formula; symmetry; method; formation energy per atom [eV per atom]
trigonal LiCaAsO4; P31c; r2SCAN; -2.33
BiSnTe; P-3m1; r²SCAN+rVV10; -0.15